Simulation summary

[HSE06 with spin-orbit coupling where it matters, over all directions] hexagonal YAuO2 (space group P63/mmc, no. 194): electron effective mass = 0.43 m_0
[r2SCAN+rVV10] WMo2Te6 (space group Cm): cell volume per atom = 25.9 Å³ per atom
[DFT-HSE06] triclinic CrMoO6 (space group P-1, no. 2): computed direct band gap = 3.43 eV, computed SOC-corrected band gap = 3.14 eV
[DFT-r2SCAN] tetragonal HfTa2C3 (space group P4/nmm, no. 129), (110)-oriented surface: workfunction = 3.48 eV
[DFT-r2SCAN] monoclinic Ti4Os5Ge (space group C2/m, no. 12), (201)-oriented surface: workfunction = 4.27 eV
[DD-r2SCANH with spin-orbit coupling] orthorhombic lead(II) oxide (space group Pnma, no. 62): minimum direct energy gap less the fundamental gap with the dielectric-dependent hybrid DD-r²SCANH = 0.33 eV
[DFT-r2SCAN] monoclinic Ba7GdZr2Ti6O23N (space group Cm, no. 8) (remark: the magnetic order is undecided): magnetic moment = 0.17 Bohr magnetons per atom
[DFT-r2SCAN] rhombohedral Ta8Ir8Cu3Ga3Sn5 (space group R3m, no. 160): mass density = 13.99 g/cm3, signed distance to the hull of all other phases (positive above) = 69 meV/atom, cohesive energy of the solid = 6.30 eV per atom
[DFT-r2SCAN] rhombohedral KSr2Ca2N2ClF2 (space group R3m, no. 160): mass density = 3.48 g/cm3, signed distance to the hull of all other phases (positive above) = 51 meV/atom, cohesive energy of the solid = 4.26 eV per atom
[DFT-r2SCAN] Ba3PO2N2H (space group C2/c), (111) surface (remark: about 1.7 eV more on a face of like energy): semi-local DFT ionization potential (IP) = 1.90 eV, semilocal EA = -1.05 eV
[DFT-r2SCAN] orthorhombic KCuTiSe2S (space group Cmcm, no. 63), (132)-oriented surface: γ_surf = 0.30 J m⁻²
[DFT-r2SCAN] cubic Ti2FeCo3Ga2 (space group Pn-3m, no. 224), neutral vacant Fe site, Fe-rich regime: formation enthalpy = 0.67 eV